TaCo$_2$Ga (P4/mmm, #123); DFT-PBEsol; average DOS within approximately ±0.2 eV of the Fermi level 0.741 states/eV per atom; Fermi-surface average of v$_F$ 2.825 10⁵ m/s; spin polarization ratio near the Fermi energy 22.25 %; highest spin magnetic moment among all atomic sites 0.658 Bohr magnetons
Ni$_2$B (I4/mcm, #140), uniaxial strain ∥ [001]: +1%; DFT-HSE06; average DOS within approximately ±0.2 eV of the Fermi level 0.360 states/eV per atom
La2Pt4Al3Si (P-4m2); DFT-r2SCAN; average DOS within approximately ±0.2 eV of the Fermi level 0.533 states/eV per atom
Co$_3$AuSn$_6$ (R-3m, #166); DFT-HSE06; average DOS within approximately ±0.2 eV of the Fermi level 0.352 states/eV per atom
Al$_2$Cu (I4$_1$/amd, #141); DFT-PBEsol; average DOS within approximately ±0.2 eV of the Fermi level 0.332 states/eV per atom
Pd$_2$AgCu$_3$ (P4/mmm, #123); DFT-PBEsol; average DOS within approximately ±0.2 eV of the Fermi level 0.242 states/eV per atom; isotropic shear modulus μ (Hill approximation) 43.46 GPa; E$_{VRH}$ 119.9 GPa; relative total energy (I4/mmm phase taken as zero) 4.73 meV atom⁻¹; Poisson's ratio (Voigt–Reuss–Hill average) 0.380
Ti$_5$V$_2$ (I4/mmm, #139); DFT-PBEsol; average DOS within approximately ±0.2 eV of the Fermi level 1.694 states/eV per atom
Ta$_2$Sn (P6$_3$/mmc, #194); DFT-HSE06; average DOS within approximately ±0.2 eV of the Fermi level 0.617 states/eV per atom
Ir$_3$Co (I4/mmm, #139); DFT-HSE06; average DOS within approximately ±0.2 eV of the Fermi level 0.533 states/eV per atom; spin polarization ratio near the Fermi energy -16.69 %; highest spin magnetic moment among all atomic sites 2.265 Bohr magnetons
Ca$_2$PtPdPb$_4$ (Amm2, #38), fixed Ba$_2$PtPdPb$_4$ cell; DFT-r2SCAN; average DOS within approximately ±0.2 eV of the Fermi level 0.427 states/eV per atom
TiTaRu$_2$Al$_4$ (P4mm, #99); DFT-r2SCAN; average DOS within approximately ±0.2 eV of the Fermi level 0.621 states/eV per atom
HfZrCo2Pt2Zn2 (P-4m2); DFT-PBEsol; average DOS within approximately ±0.2 eV of the Fermi level 0.448 states/eV per atom; spin polarization ratio near the Fermi energy 27.08 %; highest spin magnetic moment among all atomic sites 0.942 Bohr magnetons
RbKInSb (P-6m2, #187); TASK; average DOS within approximately ±0.2 eV of the Fermi level 0.455 states/eV per atom
Ta$_6$PdPt (Pm-3, #200), uniaxial strain ∥ [111]: -0.8%; BEEF-vdW; average DOS within approximately ±0.2 eV of the Fermi level 1.073 states/eV per atom; strain-induced change in total energy 0.695 meV atom⁻¹; uniaxial stress σ (positive in tension) -1.548 GPa
EuPd5 (P6/mmm), on the lattice of EuNi5; v2-sregTM; average DOS within approximately ±0.2 eV of the Fermi level 1.491 states/eV per atom; spin polarization ratio near the Fermi energy 64.22 %; highest spin magnetic moment among all atomic sites 6.337 Bohr magnetons
MnFe$_5$GeGa (Amm2, #38), uniaxial strain ∥ [010]: +1.5%; DFT-PBEsol; average DOS within approximately ±0.2 eV of the Fermi level 0.846 states/eV per atom; spin polarization ratio near the Fermi energy 13.36 %; highest spin magnetic moment among all atomic sites 2.187 Bohr magnetons; strain-induced change in total energy 1.555 meV atom⁻¹; uniaxial stress σ (positive in tension) 2.808 GPa
Pd$_5$Ag (P4/mmm, #123); DFT-PBEsol; average DOS within approximately ±0.2 eV of the Fermi level 1.707 states/eV per atom
Nb$_3$Pd (Pm-3n, #223); DFT-HSE06; average DOS within approximately ±0.2 eV of the Fermi level 0.882 states/eV per atom; isotropic shear modulus μ (Hill approximation) 84.87 GPa; E$_{VRH}$ 223.5 GPa; elastic modulus C$_{11}$ 386.1 GPa; elastic modulus C$_{12}$ 111.5 GPa; elastic modulus C$_{44}$ 60.86 GPa
RhAu$_8$ (I4/mmm, #139), uniaxial strain ∥ [001]: +3%; DFT-r2SCAN; average DOS within approximately ±0.2 eV of the Fermi level 0.423 states/eV per atom; strain-induced change in total energy 1.787 meV atom⁻¹; uniaxial stress σ (positive in tension) 1.628 GPa
CoPt$_5$Si$_3$ (I-4m2, #119); HSE12s; average DOS within approximately ±0.2 eV of the Fermi level 0.124 states/eV per atom
zinc-blende WN; DFT (LDA); average DOS within approximately ±0.2 eV of the Fermi level 0.916 states/eV per atom; Fermi-surface average of v$_F$ 4.693 10⁵ m/s
WTiS$_4$ (Cm, #8); HSE06+D3(BJ); average DOS within approximately ±0.2 eV of the Fermi level 0.225 states/eV per atom
Ca$_2$Pt$_2$Al (Immm, #71), uniaxial strain ∥ [001]: +0.75%; DFT-PBEsol; average DOS within approximately ±0.2 eV of the Fermi level 0.431 states/eV per atom; strain-induced change in total energy 0.257 meV atom⁻¹; uniaxial stress σ (positive in tension) 0.634 GPa
TiMnCo4 (F-43m), -1.5% biaxial strain in the (001) plane; DFT-r2SCAN (remark: doubtful); average DOS within approximately ±0.2 eV of the Fermi level 0.821 states/eV per atom; spin polarization ratio near the Fermi energy -54.06 %; highest spin magnetic moment among all atomic sites 3.492 Bohr magnetons